DFT results

| Crystal | Symmetry | System | Theory | Ionization potential [eV] |
|---|---|---|---|---|
| InGa7O12 | P-1 | (110) surface | DFT-r2SCAN | 7.13 |
| Ca3AsN | Pnma | (1 0 0) surface plane | r²SCAN+rVV10 | 2.10 |